DFT results

formula, space group, system, functional, tensile surface stress averaged over directions [N/m]
orthorhombic CuMgVO₄, Cmcm, "(112)-oriented surface, terminated by 2 O over O", r²SCAN, 1.7
rhombohedral iridium trifluoride (IrF₃), R3̄c, "(101̄1)-oriented surface, terminated by a half-occupied layer of Ir over F", r²SCAN, 0.4
monoclinic CuNiCr₂O₈, C2/m, "(110)-oriented surface, terminated by O over Cr and 3 O", r2SCAN+U, 1.0
monoclinic Tl₂HfSe₃, P2₁/m, "(100)-oriented surface, terminated by Tl over Se", r2SCAN+rVV10, 0.3
tetragonal HfNi₂Pt, P4/mmm, "(111)-oriented surface, terminated by HfNi₂Pt over HfNi₂Pt", r²SCAN, 3.0
monoclinic BaIr₂Si₂, P2₁/c, "(110)-oriented surface, terminated by Ba over BaSi", r²SCAN, 0.2
monoclinic Sb₄As₂Se₃, C2/m, "(101)-oriented surface, terminated by Sb₄As₂Se₃ over Sb₄As₂Se₃", r2SCAN+rVV10, -0.3
CaYAuTe3, P21/m, "(100) surface, ending in Te over Au", r2SCAN+rVV10, -0.5
monoclinic BiCrO₄F, C2/m, "(110)-oriented surface, terminated by F over O", r²SCAN, 0.1
orthorhombic thorium heptaphosphide (ThP₇), P2₁2₁2₁, "(001)-oriented surface, terminated by P over P and P", r²SCAN, 1.4
orthorhombic CaSc₂S₄, Pnma, "(001)-oriented surface, terminated by S over CaS", r²SCAN, 0.6
Ca2PtRhO6, C2/m, "(101) surface, ending in 2 O over O", r²SCAN, 1.2
VCrMnAl, F-43m, "(110) surface, ending in VCrMnAl over VCrMnAl", r²SCAN, -1.6
hexagonal Ca₂PdGe₃, P6/mmm, "(101̄0)-oriented surface, terminated by a half-occupied layer of Ca over 2 Ge", r²SCAN, 0.7
Sr2Al, C2/m, "(100) surface, ending in Sr over Sr and Al", r²SCAN, -0.1
Nb2Ru, P-3m1, "(11-20) surface, ending in Nb2Ru over Nb2Ru", r²SCAN, 3.1
monoclinic MnTe₂S₆, C2/m, "(101̄)-oriented surface, terminated by S over Te", r2SCAN+rVV10, 0.2
tetragonal V₂MnRu, P4/mmm, "(001)-oriented surface, terminated by a half-occupied layer of Ru over V", r²SCAN, 1.7
tetragonal potassium μ-oxo-bis(pentachlororuthenate(IV)) (K₄Ru₂OCl₁₀), I4/mmm, "(001)-oriented surface, terminated by a half-occupied layer of K over Cl", r2SCAN+rVV10, -0.1
wurtzite-stannite copper zinc germanium sulfide, Pmn2₁, "(110)-oriented surface, terminated by ZnS over CuS", r²SCAN, -0.2
tetragonal La₂Bi, I4/mmm, "(101)-oriented surface, terminated by a half-occupied layer of La over La and Bi", r2SCAN+rVV10, 0.9
orthorhombic Ru₅Si₃, Pbam, "(100)-oriented surface, terminated by a half-occupied layer of RuSi over Si", r²SCAN, 3.1
trigonal SrZn₂Sb₂, P3̄m1, "(101̄1)-oriented surface, terminated by Zn over Sb", r2SCAN+rVV10, 0.1
tetragonal Mg₂Au₃Zn, P4/mmm, "(110)-oriented surface, terminated by Mg₂Au₃Zn over Mg₂Au₃Zn", r²SCAN, 2.0
monoclinic C₁₂H₁₀O₂PbS₂, P2₁/c, "(101)-oriented surface, terminated by H over a half-occupied layer of H₄C₂O₂, 2 C and H", r2SCAN+rVV10, 0.2
monoclinic Ni₄Ge₃Si, P2₁/m, "(001)-oriented surface, terminated by Ge over Ni, Ni and Si", r²SCAN, 1.0
orthorhombic LiPrGe₂, Pnma, "(100)-oriented surface, terminated by Li over Pr", r²SCAN, 0.2
δ-yttrium(III) sulfide, -, "(102̄)-oriented surface, terminated by S over S and 2 S", r²SCAN, 1.8
PdSi2, Cmce, "(110) surface, ending in Si over Pd", r²SCAN, 2.9
hexagonal Ba₁₂Cl₅F₁₉, P6̄2m, "(101̄0)-oriented surface, terminated by F over Ba", r²SCAN, 0.3
triclinic C₂₄H₂₂Na₂O₁₂P₄, P1̄, "(001)-oriented surface, terminated by Na over O", r2SCAN+rVV10, -0.6
SrMo6S8, R-3, "(11-20) surface, ending in S over S", r²SCAN, 0.5